DFT results

crystal; space group; case; method; remark; surface formation energy [J m⁻²]
AgIn2PSe2; I-4m2; (100) surface, 4.2 Å film; r2SCAN+SOC; doubtful: it includes the strain energy of another functional's geometry; 0.42
ordered In₀.₆Ga₀.₄P; Imm2; (010) facet, 10.1 Å film; DFT (LDA); doubtful: it includes the strain energy of another functional's geometry; 0.87